Calculated properties

Q: What does DFT-PBEsol give for Ni3Sn2Bi2 in C2/m?
A: The formation energy per atom is -0.13 eV/atom.

Q: What does DFT-PBE give for SrTiO3 in R3m?
A: The highest zone-center phonon frequency of the computed cell is 803.3 cm⁻¹.